Computed values

## amorphous InGaZnO<sub>4</sub> (a-InGaZnO<sub>4</sub>), In atom (neighbours O at 2.15, 2.17, 2.18, 2.21, 2.23 and 2.24 Å; nearest metal Zn at 3.07 Å; 6.02 Å from the defect) at an O vacancy holding one H (charge 0; as H on metal; the missing O was bonded to 2 In, 1 Ga and 1 Zn; nearest metals Ga at 2.1 Å, In at 2.2 Å, Zn at 2.3 Å, In at 2.3 Å and Zn at 3.3 Å)
LAK on r2SCAN geometries results
remark: a learned potential made the glass; the structure isn't a minimum in HSE06; it may ionize in a larger cell; this form is never the stable one in HSE06
local s spin magnetization inside the PAW sphere: 0.003 electrons
p spin population ρ<sub>p</sub> inside the atom's PAW sphere: 0.001 electrons
n<sub>d</sub>↑ − n<sub>d</sub>↓ in the atom's PAW sphere: 0.000 electrons